Simulation summary

Li3BP2O8(021) [C2/c, #15] by r2SCAN meta-GGA -> surface energy 0.62 J/m²
PtAlCrSe4 [P2/m] by r²SCAN+rVV10 (remark: the magnetic order is undecided) -> site magnetic moment (max.) 2.98 μ_B, μ_0M_s 0.00 T, absolute DOS spin polarization at EF 0.00 %, E(lowest non-FM order) − E(FM) -2 meV per magnetic atom
MnGeO4 [Pmma, #51] by r2SCAN meta-GGA -> bulk elastic modulus 254 GPa
Cs12GaGe4NbS18 [Cm, #8] by r²SCAN+rVV10 -> bulk elastic modulus 18 GPa
ScGa5As [Pmmm, #47] by r2SCAN meta-GGA -> ρ_calc 5.41 g/cm3, decomposition energy (negative if stable) 68 meV/atom, crystal binding energy relative to isolated atoms 3.40 eV atom⁻¹, density of states at the Fermi level 0.25 per eV per atom
BaSr3Ag4Bi4 [P-3m1] by r²SCAN+rVV10 -> volume 30.3 Å³ per atom
La2Fe3Ga14 [I4mm, #107], double counting: fixed, bands: r2scan, kelvin: 600 by r²SCAN+DMFT at 600 K with a fixed double counting -> magnetic-ion character at the poorer band edge in DMFT, set to 0 if gapless or if a wide band determines the gap 0.00 %
Te8O17F15 [P-1] by HSE06 hybrid DFT -> volume 14.6 Å³ per atom
GeV2Se5 [Pm, #6] by r²SCAN+rVV10 -> heat of formation -0.71 eV atom⁻¹
Zn3O2Te [P1] by r²SCAN+rVV10 -> heat of formation -1.23 eV atom⁻¹
Mn2Ga2AlSi [Pmm2, #25] by r2SCAN meta-GGA -> heat of formation -0.11 eV atom⁻¹
Bi2NbO5 [P21/c] by r²SCAN+rVV10 -> volume 14.7 Å³ per atom